First-principles data

SevenNet-0 (machine-learned potential) gives KAgPbF₆ (P312, trigonal) a second-order elastic constant C44 of 10.14 GPa, a polycrystalline Poisson's ratio ν (Hill average) of 0.361, a longitudinal sound velocity vl (polycrystalline) of 2.836 km s⁻¹, a transverse elastic wave velocity in the polycrystal of 1.321 km s⁻¹ and an elastic Debye temperature θD of 164.5 K.
PET-OMat-S (machine-learned potential) predicts that TaTi₂Mo₅ (I4/mmm, tetragonal) has a second-order elastic constant C44 of 20.48 GPa, a polycrystalline Poisson's ratio ν (Hill average) of 0.416, a longitudinal sound velocity vl (polycrystalline) of 5.038 km s⁻¹, a transverse elastic wave velocity in the polycrystal of 1.915 km s⁻¹ and an elastic Debye temperature θD of 256.4 K.